First-principles data

the reaction AlH(CH3)2* → AlH(CH3)* + CH3* on Al/Ni-terminated NiAl(110) precovered with 3.0 (EtCp) per nm², 1.64 nm² cell by RPBE//rev-vdW-DF2 (remark: this method puts whole depositions too far uphill; an adsorbed state may be short-lived) -> energy change of the surface reaction, each species adsorbed on its own -0.13 eV
beta-Ga2O3 [C2/m], Ca on Ga's site next to interstitial Ga, charge +1, spin 1/2, on the Ga site with 6 O at a mean 2.00 Å, about C1 symmetry, nucleus: O with 3 Ga at 1.86 to 1.99 Å, 2.96 Å from the atom with the most spin by hybrid DFT (HSE06) (remark: this charge is never the stable one) -> Fermi contact hyperfine coupling a_iso of ¹⁷O -87.5 MHz, ¹⁷O dipolar hyperfine coupling T (A∥ = a_iso + 2T) -13.5 MHz, ¹⁷O nuclear quadrupole coupling e²Qq/h 5.77 MHz, EFG asymmetry (Vxx − Vyy)/Vzz 0.27, N↑ − N↓ in the atom's Voronoi cell 0.088 electrons, spin-up minus spin-down s occupation in the atom's PAW sphere 0.010 electrons